1. P (P-3m1), sheet, 2 layers: HSEsol E_vac − E_VBM 6.10 eV